Computed values

ScInGa2N4 (R-3m), +2.4% biaxial strain in the (0001) plane, other dimensions held
functional: r²SCAN
computed minimum direct energy gap: 1.895 eV

MgLu2SiO6 (R-3)
functional: r²SCAN+D3(BJ)
computed minimum direct energy gap: 6.101 eV